Computed values

Crystal  Symmetry  System  Method  Result
Co8W  I4/mmm  -  MACE-MPA-0 (machine-learned potential)  Hill shear modulus 115.6 GPa; Young's modulus E in the Hill approximation 294.9 GPa; C11 397.7 GPa; C12 89.71 GPa; C13 169.5 GPa; C33 320.9 GPa
Cs2F5NbORb  I4mm  -  SevenNet-0 (machine-learned potential)  lowest optical-branch frequency at the BZ center (negative for an imaginary mode) 13.02 cm-1
CdSnZn2Te4  I-4  -0.75% biaxial strain in the (001) plane  DFT-HSE06  lattice parameter a 6.530 Å; lattice parameter c 12.84 Å; calculated density 5.289 g/cm3; mean nearest-neighbour distance 2.745 Å; minimum first-shell distance around Cd 2.863 Å; largest Cd–ligand distance in the first coordination shell 2.863 Å
Hg3Ga2O6  R-3c  -  SevenNet-0+D3(BJ) (machine-learned potential)  C11 42.56 GPa; C12 31.89 GPa; C13 20.20 GPa; C33 26.83 GPa; C44 1.08 GPa